DFT results

1. pair of neutral Al and Se atoms in vacuum, lowest electronic state found, head-on collision, vs. center-of-mass energy: scalar-relativistic MP2 (remark: not checked against measurements) distance of closest approach r0 at E = 1 eV 1.649 Å, distance of closest approach r0 at E = 3 eV 1.586 Å, distance of closest approach r0 at E = 10 eV 1.440 Å, distance of closest approach r0 at E = 30 eV 1.223 Å, distance of closest approach r0 at E = 100 eV 0.930 Å, distance of closest approach r0 at E = 300 eV 0.700 Å
2. LuSi (Cmcm), 0.2 at.% excess Si: r²SCAN + dilute-defect thermodynamics (remark: this method missed its lab check on diffusion in compounds) effective diffusion activation energy, Lu vacancy mechanism, c direction, 300 °C, including vacancy formation and migration 2.95 eV, effective diffusion activation energy, Si vacancy mechanism, c direction, 300 °C, including vacancy formation and migration 4.42 eV, total effective activation energy Qc for diffusion parallel to the c axis by the Lu antisite/vacancy defect pair at 300 °C, sum of formation and migration terms 11.82 eV, total effective activation energy along c for diffusion by vacancy pairs (divacancies) at 300 °C, formation plus migration 4.86 eV, effective activation energy of Lu interstitial diffusion along the c axis at 300 °C (formation + migration) 9.41 eV, effective activation energy of Si interstitial diffusion along the c axis at 300 °C (formation + migration) 3.03 eV